Crystal; Space group; Case; Functional; Result
ZrMnO3; R3c; +1.5% biaxial strain in the (0001) plane; MS2; net moment 0.00 μB/atom
CaPb2Te3; Immm; +1% uniaxial strain along [010]; HSE; theoretical band gap 1.58 eV